DFT results

crystal  system  theory  remark  result
amorphous HfO2 with 6.7 OH/nm²  reaction C4H11O3Si* + H* → C4H10 + H2O3Si* at a full inhibitor layer of butyltrihydroxysilane (bound by Si(nBu)(OH)3 + OH* → SiC4H11O3* + H2O; 4.2 per nm²), slab cell with a surface area of 1.19 nm²  transition-state theory on HSE06-D3(BJ)//r²SCAN+rVV10  r2SCAN+rVV10 missed its lab check on layers' densities and losses; a higher saddle may lie on the way; one patch of a glass that a learned potential made; other bonds change too; with estimated vibrations  log10 of the forward rate constant in s⁻¹ at 250 °C -15.7
methylated amorphous SiO2 (a model of SiOCH), with 2.8 Si-CH3 and 1.4 OH per nm²  reaction O-H* + Ru(EtCp)2 → O-Ru(EtCp)* + EtCpH (Ru(EtCp)2 = bis(ethylcyclopentadienyl)ruthenium) at a full inhibitor layer of (3-aminopropyl)triethoxysilane (bound by APTES + H* → SiC7H18NO2* + C2H6O; 0.7 per nm²), 1.45 nm² cell, gas at 10 Pa  transition-state theory on ωB97M-V//r²SCAN+rVV10  not checked against measurements; one patch of a glass that a learned potential made; the slab may have a lower form; with estimated vibrations  common logarithm of the net per-site reaction rate in s⁻¹ at 150 °C, competition from other reactions ignored -26.8; common logarithm of the net per-site reaction rate in s⁻¹ at 250 °C, competition from other reactions ignored -21.3; common logarithm of the net per-site reaction rate in s⁻¹ at 350 °C, competition from other reactions ignored -18.0
bare (100) face of TiN  MoCl5 adsorbed on a full inhibitor layer of octylphosphonic acid (bound by OctPO3H2 → PC8H18O3* + ½ H2; 5.0 per nm²), less one molecule per cell,, slab cell with a surface area of 1.78 nm²  r²SCAN+rVV10  not checked against measurements; the adsorbed precursor is ionized, so this holds only at about one per cell  molecular adsorption energy (negative if bound) -1.58 eV
bare Ru(0001)  reaction Ru(tmm)(CO)3 → Ru(tmm)(CO)3* (between the inhibitors; Ru(tmm)(CO)3 = tricarbonyl(trimethylenemethane)ruthenium) at a full inhibitor layer of butyl(dimethylamino)dimethylsilane (bound by SiMe2(nBu)(NMe2) → SiC8H20N* + ½ H2; 1.9 per nm²), 1.57 nm² cell, gas at 10 Pa  transition-state theory on optB88-vdW//r²SCAN+rVV10  not checked against measurements; from a constrained structure, not a true saddle; the inhibitors move aside, over an unknown barrier; the top may be a constrained point on the way into the layer; with estimated vibrations  decadic logarithm of the rate coefficient in s⁻¹ for reaction out of the adsorbed state at 250 °C 9.1
bare W(110) slab  reaction C11H19O2* + H2 → Hthd + H* at a full inhibitor layer of 2,2,6,6-tetramethyl-3,5-heptanedione (enol) (bound by Hthd → C11H19O2* + ½ H2; 1.3 per nm²), slab cell with a surface area of 1.48 nm²  rev-vdW-DF2//r²SCAN+rVV10  r2SCAN+rVV10 missed its lab check on layers' densities and losses  reaction barrier from the adsorbed state 0.66 eV; ETS relative to the separated reactants 0.56 eV; largest local barrier along the path, from an on-path minimum 1.82 eV; ΔEr for forming the adsorbed products from the non-interacting reactants 0.16 eV; ΔE, separated reactants → separated products 2.55 eV; product desorption energy 2.39 eV
bare Cu(111) slab  reaction Ru(PhEt)(Et-chd) → Ru(PhEt)* + Et-chd* (Ru(PhEt)(Et-chd) = (1-ethyl-1,4-cyclohexadiene)(ethylbenzene)ruthenium) at a full inhibitor layer of aniline (bound by aniline → C6H6N* + ½ H2; 5.4 per nm²), at a gas pressure of 10 Pa, in a 1.48 nm² simulation cell  transition-state theory on rev-vdW-DF2//r²SCAN+rVV10  not checked against measurements; a surface atom is drawn up, over an unknown barrier; from a constrained structure, not a true saddle; the final products' energy is unknown; with estimated vibrations  common logarithm of the net per-site reaction rate in s⁻¹ at 150 °C, competition from other reactions ignored -36.6; common logarithm of the net per-site reaction rate in s⁻¹ at 250 °C, competition from other reactions ignored -29.5; common logarithm of the net per-site reaction rate in s⁻¹ at 350 °C, competition from other reactions ignored -24.7